Computed values

At the r2SCAN level, Sc2Zr3C5 (No. 166) shows a bulk modulus B of 197 GPa. At the r2SCAN+rVV10 level, Ti4Cd2AlC2Bi (P-3m1) shows a magnetic moment of 0.00 μB/atom. According to r2SCAN, HfGe (No. 62) has a volume of 18.1 Å³/atom. According to r2SCAN+U, CuMn2O4 (Imma) has an elastic shear modulus of 59 GPa and a Young's modulus of 158 GPa. At the r2SCAN level, a neutral O vacancy in PbPa2O6 (No. 71) (O-rich) shows an E_f of 4.09 eV. At the r2SCAN level, Cs3Sc8S12 (No. 10) shows a volume of 23.9 Å³/atom. According to r2SCAN+U+rVV10, Bi2CuO4 (No. 130) has a maximum local magnetic moment of 0.65 μB, a magnetization of 0.00 T and a min(E_non-FM) − EFM of -8 meV per magnetic atom. Measurements on it find an ordered moment of 0.63 μB (for Cu, very low temperature). At the r2SCAN+rVV10 level, Cs5Ba4Ta4O16(010) surface (No. 65) shows a γ_surf of 0.06 J/m^2. At the r2SCAN level, SrZr(PO4)2(011) surface (No. 2) shows a γ_surf of 0.70 J/m^2. At the r2SCAN level, Ta2Pd3 (No. 47) shows a theoretical density of 14.23 g/cm³, an energy above the lowest-energy combination of other phases of 18 meV/atom, an atomization energy per atom of 6.05 eV/atom and a Fermi-level density of states of 0.55 per eV per atom. At the r2SCAN level, SmAl4C3N (No. 11) (remark: 4f moments left out) shows a magnetic moment of 0.00 μB/atom. At the r2SCAN level, alpha-ThSi2-type LaSi2 (No. 141) shows a volume of 21.9 Å³/atom. According to QSGW with the vertex, CdBeSe2 (No. 122) has a quasiparticle band gap from QSGW including vertex corrections of 3.38 eV and a vertex-corrected QSGW direct band gap of 3.38 eV. According to r2SCAN, BaLaPd2 (No. 31) has a bulk modulus B of 48 GPa. According to RPA, on RPBE's structures, NiIrGe2(100) surface (No. 4) has a ΔE_H* (RPA) of 0.00 eV. According to r2SCAN+rVV10, BaIr4Al4 (No. 139) has a theoretical density of 10.91 g/cm³, an atomization energy per atom of 6.16 eV/atom and a Fermi-level density of states of 0.26 per eV per atom.